Calculations on hexagonal Ru₃Ta (P6̄m2, #187) with r2SCAN meta-GGA yield a formation energy of 0.04 eV/atom.